{"compound": "Cu (fcc) sigma-9 (114)[1-10] symmetric tilt boundary containing Zr", "system": "substituting for Cu 1.0 Å from the boundary plane, one solute atom per 1.08 nm²", "method": "r2SCAN", "remark": "this method missed its lab check", "segregation energy relative to a substitutional site in bulk Cu (negative = favorable segregation) [eV]": -0.23}
{"compound": "W at the coincidence interface of Cu(111) with Ti-terminated TiN(111)", "system": "substituting for Cu 1.1 Å from the interface plane, one solute atom per 0.66 nm², matched at 4:3 surface cells, rotated by 30°, TiN strained by -2.4% and -2.4%", "method": "r2SCAN", "remark": "not checked against measurements; an idealized interface, with no sites tried inside the TiN", "segregation energy relative to a substitutional site in bulk Cu (negative = favorable segregation) [eV]": -0.71}